{"compound": "V4W4Ta", "space_group": "#139", "method": "DFT-PBEsol", "K0 [GPa]": 252}
{"compound": "SnFeBiSrO6", "space_group": "#146", "system": "keeping the SrBiFeTiO6 lattice", "method": "DFT-PBEsol", "K0 [GPa]": 178}
{"compound": "Zr2CoPtSi2", "space_group": "C2/m", "method": "HISS", "K0 [GPa]": 203}
{"compound": "ordered Ga0.5Al0.5Te", "space_group": "#187", "method": "r²SCAN+D3(BJ)", "K0 [GPa]": 25}
{"compound": "Ga6P3AsSb2", "space_group": "#156", "method": "DFT (r2SCAN)", "K0 [GPa]": 68}
{"compound": "InGa3AlSb5", "space_group": "Cm", "method": "PET-MAD-S 1.6 (machine-learned potential)", "K0 [GPa]": 47}
{"compound": "Ir3Co4", "space_group": "R3m", "method": "PET-OMat-S (machine-learned potential)", "K0 [GPa]": 230}
{"compound": "IrHf", "space_group": "#123", "method": "DFT (LDA)", "K0 [GPa]": 249}
{"compound": "K2PdSe2", "space_group": "Cmc21", "method": "MACE-MPA-0 (machine-learned potential)", "K0 [GPa]": 25}
{"compound": "ordered Ba0.25Ca0.75S", "space_group": "#65", "method": "MACE-MPA-0 (machine-learned potential)", "K0 [GPa]": 51}
{"compound": "SrNiF6", "space_group": "R-3", "method": "hybrid DFT (HSE06)", "K0 [GPa]": 16}
{"compound": "HfGeO4", "space_group": "I41/amd", "method": "MACE-MPA-0 (machine-learned potential)", "K0 [GPa]": 199, "measured": "HfGeO4 (I41/a): bulk modulus = 242 GPa"}